Calculated properties

Compound  Case  Functional  Remark  Result
clean surface of Al₂O₃ in the amorphous phase  Zn atom (bonded to 2 C, and to O and Al of the surface) of intact adsorbed ZnEt2, θ = 0.90 nm⁻²  PBEsol ΔSCF on r²SCAN+rVV10 geometries  its lab check passed, but had no case like this; one small patch, and a learned potential made the glass; its calibration, in a metal, may not carry over; at best metastable, as a reacted form is lower; a bond of the surface opens  Zn 2p3/2 core ionization energy (relative to the vacuum level of the surface with no adsorbate, calibrated using one experimental peak) 1027.38 eV
hydroxyl-covered wurtzite-type ZnO(0001) bearing 5.6 bridge-bonded OH groups per square nanometer  surface Zn atom (bonded to 4 O; 1.3 Å below the adsorbate-free surface's top heavy atom; one of 4 alike) beside intact adsorbed C2H4, θ = 0.92 nm⁻²  r²SCAN ΔSCF on r²SCAN+rVV10 geometries  the slab has an unscreened polarization field; the slab's own field lowers the top's lines by roughly 0.2 eV against the substrate's; its calibration, in a metal, may not carry over; a bond of the surface opens  Zn 2p3/2 core ionization energy (relative to the vacuum level of the surface with no adsorbate, calibrated using one experimental peak) 1024.48 eV
clean (111) surface of nickel  Zn atom (in C2H5Zn; bonded to C, and to 3 Ni of the surface) of the adsorbed product of the step ZnEt2 → ZnEt* + Et*, θ = 1.20 nm⁻²  r²SCAN ΔSCF on r²SCAN+rVV10 geometries  its lab check passed, but had no case like this; its calibration, in a metal, may not carry over; the product may have lower forms  Zn 2p3/2 BE (vs. EF, one-point calibration to experiment) 1020.98 eV
fluorinated monoclinic HfO2(001), with 7.6 bridging F per nm²  Zn atom (bonded to 2 C, and to O of the surface) of intact adsorbed ZnEt2, coverage 0.95 per nm²  r²SCAN ΔSCF on r²SCAN+rVV10 geometries  its lab check passed, but had no case like this; one of several forms of this termination; the surface is metastable, as it has a lower form; its calibration, in a metal, may not carry over  Zn 2p3/2 core ionization energy (relative to the vacuum level of the surface with no adsorbate, calibrated using one experimental peak) 1027.29 eV